Computed values

Nb2MoCo in Fm-3m, cubic
functional: GGA-PBEsol
elastic constant C12: 159.3 GPa
elastic constant C44: 80.92 GPa
largest spin moment on one atom: 0.995 μB
Poisson's ratio (Hill average): 0.330
longitudinal speed of sound in a polycrystal: 5.940 km/s
transverse speed of sound in a polycrystal: 2.992 km/s

MnCoSe2 in P-4m2, tetragonal
functional: rVV10
remark: doubtful
elastic constant C12: 26.58 GPa
elastic constant C13: 16.54 GPa
elastic constant C33: 36.37 GPa
elastic constant C44: 10.99 GPa
largest spin moment on one atom: 2.606 μB
Poisson's ratio (Hill average): 0.254

MnRhCoGa in F-43m
functional: r²SCAN
elastic constant C12: 133.5 GPa
elastic constant C44: 123.2 GPa
largest spin moment on one atom: 3.502 μB
Poisson's ratio (Hill average): 0.277
longitudinal speed of sound in a polycrystal: 5.566 km/s
transverse speed of sound in a polycrystal: 3.091 km/s